Calculated properties

DFT (PBEsol) predicts that Sn₂AgNi₂Pd [Cmmm] has a lowest ω_opt(Γ) (< 0 if imaginary) of 30.60 cm⁻¹.
HSE06 hybrid DFT gives Bi₂HfBa [R3̄m] (biaxially strained by +2% in the (0001) plane) a lowest ω_opt(Γ) (< 0 if imaginary) of 68.83 cm⁻¹.
DFT (PBEsol) gives Cu₃In₂KP₂ [R3̄m] (same cell size and shape as KNa₂Cu₃P₂) a lowest ω_opt(Γ) (< 0 if imaginary) of 50.00 cm⁻¹.
HSEsol gives Au₂PdNiSb₈ [I4/mmm] a lowest ω_opt(Γ) (< 0 if imaginary) of 54.56 cm⁻¹.
rVV10 predicts that Mo₂WS₅Te [P3m1] (biaxially strained by +1% in the (0001) plane) has a lowest ω_opt(Γ) (< 0 if imaginary) of 21.81 cm⁻¹.
DFT (PBEsol) predicts that Ti₆CSb₂ [P6̄2m] has a lowest ω_opt(Γ) (< 0 if imaginary) of 105.0 cm⁻¹.
PET-OMAD-S (machine-learned potential) predicts that ZnW₄GeC₂ [P6̄m2] has a lowest ω_opt(Γ) (< 0 if imaginary) of 55.97 cm⁻¹.
PET-OMat-S (machine-learned potential) predicts that Zn₃MgSi₄As₈ [P1] has a lowest ω_opt(Γ) (< 0 if imaginary) of 56.68 cm⁻¹.
r2SCAN meta-GGA gives Nb₃N [P6̄m2] (same cell size and shape as Re₃N) a lowest ω_opt(Γ) (< 0 if imaginary) of -154.9 cm⁻¹.
DFT (PBEsol) predicts that CuNbGe [I4/mmm] has a lowest ω_opt(Γ) (< 0 if imaginary) of 112.0 cm⁻¹, a phonon-induced electrical resistivity parallel to the basal plane at 300 K of 22.51 micro-ohm cm, a phonon-limited electrical resistivity ρ_c at 300 K of 24.76 micro-ohm cm, a λ_e-ph of 0.213 and an electronic mean free path at T = 300 K of 12.04 nm.
PET-OMat-S+D3(BJ) (machine-learned potential) predicts that Al₂In₂NAs₃ [Cm] has a lowest ω_opt(Γ) (< 0 if imaginary) of 43.15 cm⁻¹.
HSE06 hybrid DFT predicts that FeCo2AlC [P4/mmm] (+2% biaxial strain in the (100) plane) (remark: doubtful: the reference from which the result counts may be unsound) has a lowest ω_opt(Γ) (< 0 if imaginary) of -75.97 cm⁻¹.
DFT (PBEsol) gives Be₂C₃ [Pnnm] (+3.6% [010] uniaxial strain, lateral dimensions fixed) a lowest ω_opt(Γ) (< 0 if imaginary) of 248.1 cm⁻¹, an average high-frequency dielectric constant of 7.542 and a long-wavelength index of refraction (isotropic average) of 2.746.
r2SCAN meta-GGA gives Al₂Na₂OSe₃ [C2] a lowest ω_opt(Γ) (< 0 if imaginary) of 63.29 cm⁻¹, an average high-frequency dielectric constant of 4.059 and a long-wavelength index of refraction (isotropic average) of 2.015.
As measured, unstrained MgSe (rock salt, Fm-3m) has an electronic permittivity of 5.9 and a refractive index of 2.44 (at 589 nm). DFT-LDA gives rock-salt MgSe [Fm-3m] (+3.6% uniaxial strain along [001], other dimensions held) a lowest ω_opt(Γ) (< 0 if imaginary) of 122.5 cm⁻¹, an average high-frequency dielectric constant of 6.743, a long-wavelength index of refraction (isotropic average) of 2.597 and a birefringence (n_e − n_o) of 0.023.
HISS+SOC predicts that TaZnLaCaO₆ [Cm] has a lowest ω_opt(Γ) (< 0 if imaginary) of 70.16 cm⁻¹.